DFT results

Rh1 Sc3 in Pnma, (100) surface, 9.8-Å-thick slab | HSE (remark: doubtful: it includes the strain energy of another functional's geometry) | surface energy: 1.53 J/m2
filled skutterudite SrPt4Ge12, Al(Ge), 1/24 substitution | GGA-PBEsol | substitution energy: 0.10 eV
Mo1 Ni2 Si2 in P4/mbm, Zn(Si), 1/12 substitution | LDA | density of states within about 0.4 eV of the Fermi level: 0.481 states/eV per atom
Al2 Mg1 Se4 in P-42m, Ga(Al), 1/8 substitution | optB88-vdW (remark: doubtful: it includes the strain energy of another functional's geometry) | substitution energy: 1.00 eV
In1 Pd2 Y2 in P4/mbm, (100) surface, 7.7-Å-thick slab | HISS | work function: 3.08 eV
Co7 Ge2 Pd1 Si2 in Pm, neutral B(i), 24-atom supercell | r²SCAN | density of states within about 0.4 eV of the Fermi level: 0.524 states/eV per atom | spin polarisation near the Fermi level: -26.60 % | net spin moment of the cell: 9.258 μB | largest spin moment on one atom: 1.176 μB
P1 S2 Se3 Y6 in C2/m, (010) surface, 11.8-Å-thick slab | HSE | calculated band gap: 0.00 eV
Hf4 S5 Se1 Te2 in Pm | rev-vdW-DF2 | volume: 24.7 Å³/atom